First-principles data

According to r2SCAN+U, CaNiVO(PO4)2 (Pnma, no. 62) has a maximum local moment m_max of 1.71 μ_B, a μ0M of 0.00 T and a magnetic energy difference ΔE = E_other − EFM (lowest-energy other order) of -2 meV per magnetic atom.